formula  space group  functional  result
monoclinic Hg<sub>2</sub>SeBrCl  C2/m, #12  HSE06 hybrid DFT  calculated E<sub>g</sub> (direct) 2.50 eV; calculated band gap with SOC 2.24 eV; calculated min. direct gap (incl. SOC) 2.47 eV
triclinic NaCmBr<sub>4</sub>  P-1, #2  HSE06 hybrid DFT  calculated E<sub>g</sub> (direct) 4.92 eV; calculated band gap with SOC 4.45 eV
monoclinic C<sub>4</sub>H<sub>4</sub>O<sub>4</sub>  Pc, #7  HSE06 hybrid DFT  calculated E<sub>g</sub> (direct) 4.58 eV; calculated band gap with SOC 4.33 eV
CoHF3  P21/c  HSE06 hybrid DFT  calculated E<sub>g</sub> (direct) 5.08 eV
triclinic C<sub>9</sub>H<sub>9</sub>Cl<sub>2</sub>NO  P-1, #2  HSE06 hybrid DFT  calculated E<sub>g</sub> (direct) 4.30 eV; calculated band gap with SOC 4.30 eV
cubic WNaCs<sub>2</sub>Cl<sub>6</sub>  Fm-3m, #225  HSE06 hybrid DFT  calculated E<sub>g</sub> (direct) 3.32 eV
Cs3NaHg2H8  P-3m1  HSE06 hybrid DFT  calculated E<sub>g</sub> (direct) 4.01 eV; calculated band gap with SOC 3.93 eV; calculated min. direct gap (incl. SOC) 3.98 eV
tetragonal IrRh<sub>3</sub>Sr<sub>8</sub>O<sub>16</sub>  I-4, #82  HSE06 hybrid DFT  calculated E<sub>g</sub> (direct) 0.38 eV
monoclinic CeK<sub>2</sub>I<sub>2</sub>Cl<sub>4</sub>  C2/m, #12  HSE06 hybrid DFT  calculated E<sub>g</sub> (direct) 2.30 eV; calculated band gap with SOC 1.93 eV; calculated min. direct gap (incl. SOC) 2.00 eV
orthorhombic NpInO<sub>4</sub>  Cmmm, #65  r2SCAN meta-GGA  calculated E<sub>g</sub> (direct) 1.04 eV; calculated band gap with SOC 0.83 eV
triclinic C<sub>19</sub>H<sub>18</sub>N<sub>2</sub>  P-1, #2  r2SCAN+rVV10  calculated E<sub>g</sub> (direct) 2.53 eV
rhombohedral Al<sub>2</sub>KRbCl<sub>8</sub>  R-3, #148  HSE06 hybrid DFT  calculated E<sub>g</sub> (direct) 6.93 eV; calculated band gap with SOC 6.91 eV